First-principles data

With PBEsol, we obtain for Si: silicon with 3 N and 1 Si added, in charge state +1, structure 75ab04 an energy referenced to the starting point of -0.99 eV.